{"compound": "AgHg2AlSe4", "space_group": "I-42m", "system": "(100) surface, 15.0 Å film", "method": "r²SCAN", "electron affinity [eV]": 5.1}
{"compound": "ZrF4", "space_group": "Ccce", "system": "sheet, 2 layers", "method": "r2SCAN+D3(BJ)-ATM", "electron affinity [eV]": 4.1}
{"compound": "CuGa2AsSe2(010) slab", "space_group": "Cmc2_1, No. 36", "system": "10.3-Å-thick slab", "method": "SG4", "electron affinity [eV]": 4.0}
{"compound": "Cd2Zn2S3Se", "space_group": "R3m", "system": "(11-20) surface, 10.0 Å film", "method": "HISS", "electron affinity [eV]": 3.7}
{"compound": "manganese antimonate(11-20) slab", "space_group": "P-31m, No. 162", "system": "10.4-Å-thick slab", "method": "HSE", "electron affinity [eV]": 5.6}
{"compound": "K2MgGeSe4(100) slab", "space_group": "I-42m, No. 121", "system": "11.9-Å-thick slab", "method": "WC", "electron affinity [eV]": 3.5}
{"compound": "KScTi2O6", "space_group": "C2/c", "system": "(001) surface, 8.8 Å film", "method": "HISS", "electron affinity [eV]": 1.8}
{"compound": "TlHF2(100) slab", "space_group": "I4/mcm, No. 140", "system": "8.8-Å-thick slab", "method": "LDA", "electron affinity [eV]": 3.7}
{"compound": "copper indium sulfide(010) slab", "space_group": "Pna2_1, No. 33", "system": "3.9-Å-thick slab", "experiment": "CuInS2 (chalcopyrite, I-42d): electron affinity = 4.04 eV", "method": "HISS", "electron affinity [eV]": 3.5}
{"compound": "corundum-type indium(III) oxide(11-20) slab", "system": "5.5-Å-thick slab", "experiment": "In2O3 (Ia-3): electron affinity = 4.5 eV", "method": "r²SCAN", "electron affinity [eV]": 5.4}
{"compound": "Sb2STe2", "system": "neutral S vacancy (6-fold site) in a sheet, 40-atom cell", "method": "GGA-PBEsol", "remark": "doubtful", "electron affinity [eV]": 4.5}
{"compound": "AgZnGaTe3(010) slab", "space_group": "Cm, No. 8", "system": "8.7-Å-thick slab", "method": "HSE12", "electron affinity [eV]": 3.4}
{"compound": "tin sesquiselenide(001) slab", "space_group": "Pnma, No. 62", "system": "14.3-Å-thick slab", "method": "r2SCAN+rVV10", "electron affinity [eV]": 4.7}
{"compound": "RbNa2Bi(110) slab", "space_group": "Fm-3m, No. 225", "system": "14.1-Å-thick slab", "method": "HISS", "electron affinity [eV]": 2.8}
{"compound": "BaSrZnP2(110) slab", "space_group": "Cmc2_1, No. 36", "system": "8.2-Å-thick slab", "method": "r²SCAN", "electron affinity [eV]": 1.4}
{"compound": "LaAt3", "system": "two-dimensional (2D) nanosheet", "method": "GGA-PBEsol", "electron affinity [eV]": 3.7}